Calculated properties

amorphous InGaZnO4 (cooled at 3 K/ps), O atom (bonded to 1 In and 3 Zn; 3.05 Å from the defect) at an O vacancy (charge +2; the missing O was bonded to 2 In and 1 Ga; nearest metals In at 2.5 Å, In at 2.6 Å, Ga at 2.6 Å, Ga at 3.2 Å and Zn at 3.2 Å); HSE06 on r2SCAN geometries (remark: such values missed their lab check; a learned potential made the glass); ¹⁷O NMR quadrupolar coupling parameter C_Q: 3.72 MHz